Calculated properties

r2SCAN on HSE06 geometries run on diamond cubic elemental silicon, germanium-vacancy complex (Ge_Si–V_Si), charge -1, spin 3/2, about C3v symmetry, nucleus: Si with 4 Si at 2.36 to 2.37 Å, 6.54 Å from the atom with the most spin, mean of 3 alike (remark: the ground state is unsure) finished: Voronoi spin population of the atom = 0.030 electrons